Q: What does M11-L give for rhombohedral AsBiCaO₆Sr (#146)?
A: The computed band gap is 2.76 eV.